Calculated properties

| Formula | Symmetry | Functional | Remark | Result | experiment |
|---|---|---|---|---|---|
| HoTh2Si2 | P4/mbm | r²SCAN | - | lowest formation energy of an AB + BA antisite defect pair 0.19 eV | - |
| SmCuO2 | R-3m | r²SCAN | - | mass per unit volume 6.18 g cm⁻³; decomposition energy ΔEd (compound minus competing phases) 34 meV/atom | - |
| rock salt silver fluoride | Fm3̄m, no. 225 | r²SCAN+rVV10 | - | mass per unit volume 7.22 g cm⁻³; decomposition energy ΔEd (compound minus competing phases) 29 meV/atom; E_coh per atom 3.15 eV atom⁻¹; N(EF) 0.09 per eV per atom | density 7.076 g/cm³ (rock salt (B1)), cohesive energy 571 kJ/mol, or 2.96 eV per atom (heats of formation) |
| chromium oxybromide | Pmmn, no. 59 | r²SCAN+U+rVV10 | the magnetic order is undecided | max. atomic moment 2.47 Bohr magnetons; magnetization 0.67 T; energy of the lowest non-ferromagnetic order relative to the ferromagnetic state 0.0 meV per magnetic atom | - |